{"compound": "pristine Rh(111)", "system": "surface Rh atom (bonded to 9 Rh, and to C of the adsorbate; 0.1 Å above the adsorbate-free surface's top heavy atom; one of 4 alike) beside intact adsorbed dicobalt hexacarbonyl tert-butylacetylene, adsorbate coverage of 1.01 per nm²", "method": "r²SCAN+rVV10", "remark": "at best metastable, as a reacted form is lower", "d_min(Rh–Rh) [angstrom]": 2.64, "longest Rh–Rh bond [angstrom]": 2.79, "surface–adsorbate Rh–C bond length [angstrom]": 2.03}